Simulation summary

SevenNet-l3i5 (machine-learned potential) gives Zn5Co [No. 155] a lowest optical phonon at the zone centre (negative if imaginary) of 87.83 cm⁻¹.
HSE06 predicts that MgS2 [Pa-3] has a computed band gap of 3.6 eV.
rVV10 gives TiLaO [No. 129] a bulk modulus of 105 GPa.
PBEsol gives Mo3V2Zr [No. 10] a density of states within about 0.4 eV of the Fermi level of 1.023 states/eV per atom and a highest zone-centre vibration of the computed cell of 279.6 cm⁻¹.
HSE06 predicts that SnZnCa [No. 186] has a density of states within about 0.2 eV of the Fermi level of 0.076 states/eV per atom.
r2SCAN gives MgSn2P2 [Cmc21] a bulk modulus of 31 GPa.
HSE06 predicts that Ga3Y6Mg2Si [No. 107] (-2.4% biaxial strain in the (001) plane) has a computed band gap of 0.0 eV.
r2SCAN gives Zn2Cd3MgSe6 [No. 156] (+2.4% biaxial strain in the (11-20) plane, other dimensions held) an energy relative to the unstrained cell of 11.36 meV/atom and a mean in-plane stress, positive in tension of 2.734 GPa.
HSE06 predicts that Al3Ti4 [No. 139] has a computed band gap of 0.0 eV.
PBEsol gives Sr3Ca3As4P2 [P-62m] (remark: doubtful: the gap is so narrow that the bands may be crossed or inverted) a computed band gap of 0.1 eV.
r2SCAN predicts that Al2GaAs2Sb [No. 119] has a hole mass (harmonic mean over directions) of 0.196 m_e.
r2SCAN gives La2AsBi [No. 166] a formation energy of -1.6 eV per atom.
r2SCAN gives Sn7S2Se2Te3 [No. 12] a mean distance from the Sn site to its 6 nearest neighbours of 3.069 Å.
rVV10 gives MoReSSe3 [No. 156] (remark: without LO-TO splitting) a highest zone-center phonon frequency of 403 cm⁻¹.
LDA+U predicts that Er2BiN2 [I4/mmm] has a net magnetic moment of 1.2 μB per atom.
PBE0 predicts that ZnMg2O3 [No. 139] (-1.2% uniaxial strain along [110]) has a computed smallest direct gap of 5.919 eV.